Simulation summary

Crystal	Space group	Case	Functional	Remark	Result
Si3CGe2(100) surface	No. 44	5.4 Å film	GGA-PBE	-	electronic density of states near the Fermi level (within about 0.2 eV) 0.387 states/eV per atom
SnAuLi	-	(10-10) surface slab, about 8 Å thick, with Mg for the outermost Sn	GGA-PBE	-	electronic density of states near the Fermi level (within about 0.2 eV) 0.361 states/eV per atom
ordered Ta0.5Nb0.5Tc	-	(110) surface slab, about 9 Å thick, with Hf for the outermost Ta	r²SCAN	doubtful	electronic density of states near the Fermi level (within about 0.2 eV) 0.780 states/eV per atom
HfTiCSi	Pmc21	-	r²SCAN	-	electronic density of states near the Fermi level (within about 0.2 eV) 0.286 states/eV per atom
Ag2CaP2(100) surface	No. 139	8.4 Å film	DFT-LDA	doubtful	electronic density of states near the Fermi level (within about 0.2 eV) 0.273 states/eV per atom
β′-AlNi2Ti(110) surface	-	8.3 Å film	r²SCAN	-	electronic density of states near the Fermi level (within about 0.2 eV) 0.671 states/eV per atom
Al(311) surface	No. 225	8.5 Å film	DFT-LDA	-	electronic density of states near the Fermi level (within about 0.2 eV) 0.445 states/eV per atom
Hf2CSi	No. 31	-	RPBE	-	electronic density of states near the Fermi level (within about 0.2 eV) 0.443 states/eV per atom
In2GaTe3	Immm	(100) surface, 8.7 Å film	PW91	-	electronic density of states near the Fermi level (within about 0.2 eV) 0.465 states/eV per atom
MnP-type NiGe(100) surface	-	10.5 Å film	DFT-LDA	-	electronic density of states near the Fermi level (within about 0.2 eV) 0.434 states/eV per atom
NbW2Si6	C2/m	(100) surface, 16.0 Å film	optB88-vdW	-	electronic density of states near the Fermi level (within about 0.2 eV) 0.429 states/eV per atom
MoReS4	Cm	-	DFT-LDA	-	electronic density of states near the Fermi level (within about 0.2 eV) 0.437 states/eV per atom
HgNi2Si	No. 123	-	GGA-PBE	-	electronic density of states near the Fermi level (within about 0.2 eV) 0.355 states/eV per atom
AlAgTe2(11-20) surface	No. 166	6.1 Å film	GGA-PBE	-	electronic density of states near the Fermi level (within about 0.2 eV) 0.316 states/eV per atom
B2 RuSi(110) surface	-	12.3 Å film	optB88-vdW	-	electronic density of states near the Fermi level (within about 0.2 eV) 0.302 states/eV per atom
NbFeCoSi	F-43m	(110) surface, 4.1 Å film	GGA-PBEsol	-	electronic density of states near the Fermi level (within about 0.2 eV) 0.911 states/eV per atom; largest local magnetic moment (spin contribution) 0.000 μ_B
AlNi	No. 166	-	AM05	-	electronic density of states near the Fermi level (within about 0.2 eV) 0.396 states/eV per atom; Fermi velocity averaged over the Fermi surface 6.373 10⁵ m/s
TaTiSi2(11-20) surface	No. 166	5.4 Å film	optB86b-vdW	-	electronic density of states near the Fermi level (within about 0.2 eV) 0.960 states/eV per atom
ordered Si1.5Ge0.5C	No. 156	-	GGA-PBEsol	-	electronic density of states near the Fermi level (within about 0.2 eV) 0.178 states/eV per atom; polycrystalline shear modulus in the Voigt-Reuss-Hill approximation 54.17 GPa; Young's modulus E in the Hill approximation 142.1 GPa; C11 214.2 GPa; C12 26.60 GPa; C13 89.59 GPa
C54 TiSi2	Fddd	(001) surface, 4.3 Å film	DFT-LDA	-	electronic density of states near the Fermi level (within about 0.2 eV) 0.786 states/eV per atom
C14 Laves phase Li2Ca(10-10) surface	-	15.9 Å film	r²SCAN	-	electronic density of states near the Fermi level (within about 0.2 eV) 0.678 states/eV per atom
TaBaS3(10-10) surface	No. 194	11.7 Å film	GGA-PBE	doubtful	electronic density of states near the Fermi level (within about 0.2 eV) 0.292 states/eV per atom
MoWTa(100) surface	No. 42	7.9 Å film	GGA-PBEsol	-	electronic density of states near the Fermi level (within about 0.2 eV) 0.974 states/eV per atom
PtNiSi2	Pmn21	(100) surface, 5.2 Å film	GGA-PBEsol	-	electronic density of states near the Fermi level (within about 0.2 eV) 0.432 states/eV per atom